Calculated properties

With DD-PBE0, we obtain for interstitial H in a non-crystalline In-W-Zn mixed oxide (In:W:Zn = 3:1:2 by moles of metal) (over 18 sampled electron-trap-capable sites, E_C − E_F = 0 eV) (remark: a learned potential made the glass; not checked against measurements; single trapped electrons weren't searched, and may be lower in hybrids) a percentage of sites with q = -1 as the lowest-energy charge state of 89 % and a percentage of sites with q = +1 as the lowest-energy charge state of 11 %.